Crystal  Space group  System  Method  Result
wurtzite SiGe  P6₃mc  biaxial ε∥ = +1.6%, (10-10) plane  GGA-PBE  strain-induced change in total energy 6.093 meV/atom; average in-plane stress (tensile positive) 2.687 GPa
Zr₂WSiO₈  R3m  uniaxially strained by +2.25% along [0001]  MACE-MPA-0 (machine-learned potential)  strain-induced change in total energy 1.940 meV/atom; applied uniaxial stress (σ > 0 for tension) 1.078 GPa